Sr2Zn2As3 (space group C2/m, no. 12), T = 300 K by r2SCAN => frequency below which heat is carried (50%) 41 cm-1, frequency below which heat is carried (90%) 109 cm-1
SnGeOF2 (space group C2/m), at 300 K by r2SCAN+rVV10 => frequency below which heat is carried (50%) 34 cm-1, frequency below which heat is carried (90%) 359 cm-1
kesterite Cu2ZnSiSe4, T = 300 K by r2SCAN => frequency below which heat is carried (50%) 30 cm-1, frequency below which heat is carried (90%) 63 cm-1
α-NaVO3, T = 300 K by r2SCAN => frequency below which heat is carried (50%) 105 cm-1, frequency below which heat is carried (90%) 793 cm-1